DFT results

r²SCAN run on Zn4B6O13 [No. 217], neutral oxygen vacancy defect, Wyckoff position 2a at (0, 0, 0), O-rich limit finished: unrelaxed defect formation energy = 4.79 eV, change in net magnetisation = 0.0 μ_B
r²SCAN run on Ta-Ni compound TaNi2 [No. 139], neutral nickel vacancy defect, Ni-rich limit finished: unrelaxed defect formation energy = 2.02 eV, change in net magnetisation = 0.0 μ_B
r²SCAN run on Hf2Si [I4/mcm], neutral Hf vacancy, Hf-rich finished: unrelaxed defect formation energy = 4.87 eV
r²SCAN run on η2-CuAl, neutral copper vacancy defect, Cu-rich chemical potentials, position 4i, (x, y, z) = (0.11, 0, 0.45) finished: unrelaxed defect formation energy = 1.03 eV, change in net magnetisation = 0.0 μ_B
r²SCAN run on A15 V3Ge, neutral vanadium vacancy defect, V-rich limit finished: unrelaxed defect formation energy = 2.25 eV
r²SCAN+rVV10 run on Cd2Sn2SbAs3 [C2], neutral As vacancy, site 2b at 0 0.24 0.5, As-rich finished: unrelaxed defect formation energy = 2.33 eV
r²SCAN+rVV10 run on CuInTeS [No. 9], neutral sulfur vacancy defect, S-rich limit finished: unrelaxed defect formation energy = 3.54 eV, change in net magnetisation = 0.0 μ_B
r²SCAN run on Zr3AlN (zirconium aluminum nitride) [No. 63], neutral aluminum vacancy defect, Al-rich limit finished: unrelaxed defect formation energy = 3.11 eV, change in net magnetisation = 0.0 μ_B
r²SCAN+rVV10 run on NbS4 (niobium sulfide) [No. 15], neutral sulfur vacancy defect, Wyckoff position 8f (0.23, 0.31, 0.76), in the S-rich limit finished: unrelaxed defect formation energy = 1.34 eV, change in net magnetisation = 0.0 μ_B
r²SCAN run on hexagonal Al4SiC4, neutral carbon vacancy defect, 2b position, (x, y, z) = (1/3, 2/3, 0.98), C-rich chemical potential finished: unrelaxed defect formation energy = 3.58 eV, change in net magnetisation = 0.0 μ_B
r²SCAN run on CaFeIrSi2 (calcium iron iridium silicide) [No. 119], neutral silicon vacancy defect, Si-rich limit finished: unrelaxed defect formation energy = 3.18 eV, change in net magnetisation = 0.5 μ_B
r²SCAN run on Ti2InN MAX phase, neutral titanium vacancy defect, Ti-rich limit finished: unrelaxed defect formation energy = 3.02 eV, change in net magnetisation = 0.0 μ_B
r²SCAN run on C15 ZrFe2 [No. 227], neutral zirconium vacancy defect, Zr-rich limit finished: unrelaxed defect formation energy = 3.87 eV, change in net magnetisation = -0.9 μ_B
r²SCAN run on RhPO4 [No. 74], neutral oxygen vacancy defect, O-rich chemical potentials, position 16j, (x, y, z) = (0.22, 0.14, 0.56) finished: unrelaxed defect formation energy = 4.41 eV, change in net magnetisation = 0.0 μ_B
r²SCAN run on NdRh2B2C [I4/mmm], neutral B vacancy, B-rich finished: unrelaxed defect formation energy = 4.32 eV, ΔM_tot (excluding 4f moments) = 0.0 μ_B
r²SCAN run on Ir4Si5 [P21/m], neutral Si vacancy, site 2e at 0.49 0.25 0.92, Si-rich finished: unrelaxed defect formation energy = 3.15 eV, change in net magnetisation = 0.0 μ_B
r²SCAN run on SiO2 [No. 9], neutral oxygen vacancy defect, Wyckoff position 4a at (0.46, 0.33, 0.31), O-rich limit finished: unrelaxed defect formation energy = 6.86 eV, change in net magnetisation = 0.0 μ_B
r²SCAN run on Gd11Y5O24 (gadolinium yttrium oxide) [No. 5], neutral oxygen vacancy defect, Wyckoff position 4c at (0.1, 0.35, 0.99), O-rich limit finished: unrelaxed defect formation energy = 6.99 eV, change in net magnetisation = 0.0 μ_B
r²SCAN run on Pt-Cu compound PtCu3 [No. 221], neutral platinum vacancy defect, Pt-rich limit finished: unrelaxed defect formation energy = 2.09 eV, change in net magnetisation = 0.0 μ_B
r²SCAN run on CuGa3P2Se2 [No. 115], neutral phosphorus vacancy defect, P-rich limit finished: unrelaxed defect formation energy = 4.12 eV
r²SCAN+rVV10 run on CuBe2GaTe4 (copper beryllium gallium telluride) [No. 121], neutral gallium vacancy defect, Ga-rich limit finished: unrelaxed defect formation energy = 2.73 eV
r²SCAN run on Zn4V2O9 (zinc vanadium oxide) [No. 4], neutral vanadium vacancy defect, Wyckoff position 2a at (0.47, 0.68, 0.97), V-rich limit finished: unrelaxed defect formation energy = 16.76 eV, change in net magnetisation = 1 μ_B
r²SCAN+rVV10 run on InSbSe2 [No. 166], neutral selenium vacancy defect, Se-rich limit (remark: ends as Sb on Se's site beside a vacancy of Sb) finished: unrelaxed defect formation energy = 2.18 eV
r²SCAN run on Ru9Zn7Sb8 (ruthenium zinc antimonide) [No. 225], neutral ruthenium vacancy defect, Wyckoff position 32f (0.38, 0.38, 0.38), in the Ru-rich limit finished: unrelaxed defect formation energy = 0.39 eV, change in net magnetisation = 0.0 μ_B
r²SCAN run on RbZnBe3F9 (rubidium zinc beryllium fluoride) [No. 188], neutral zinc vacancy defect, Zn-rich limit finished: unrelaxed defect formation energy = 10.96 eV, change in net magnetisation = 2 μ_B
r²SCAN run on Ca-Au-Ga compound CaAuGa [No. 62], neutral calcium vacancy defect, Ca-rich limit finished: unrelaxed defect formation energy = 2.96 eV
r²SCAN run on Ba2Ta15O32 (barium tantalum oxide) [No. 148], neutral tantalum vacancy defect, Wyckoff position 18f (0.02, 0.21, 0.53), in the Ta-rich limit finished: unrelaxed defect formation energy = 5.05 eV, change in net magnetisation = 0.0 μ_B
r²SCAN run on rock-salt NbC [Fm-3m], neutral C vacancy, C-rich finished: unrelaxed defect formation energy = 0.73 eV, change in net magnetisation = 0.0 μ_B
r²SCAN run on rhombohedral Ca3SiO5 [R3m], neutral O vacancy, site 3a at 0 0 0.16, O-rich (remark: Another defect let the crystal relax to a form that is 6 meV per atom lower, so the crystal is unstable at 0 K, and these numbers are for the undistorted form) finished: unrelaxed defect formation energy = 6.26 eV, change in net magnetisation = 0.0 μ_B
r²SCAN run on Mn4GaAl [P-1], neutral Ga vacancy, Ga-rich finished: unrelaxed defect formation energy = 1.99 eV, change in net magnetisation = 1 μ_B
r²SCAN run on RuPS [No. 14], neutral ruthenium vacancy defect, Ru-rich limit finished: unrelaxed defect formation energy = 5.00 eV, change in net magnetisation = 0.0 μ_B
r²SCAN run on YScO3 [P63cm], neutral Sc vacancy, Sc-rich finished: unrelaxed defect formation energy = 14.56 eV, change in net magnetisation = 1 μ_B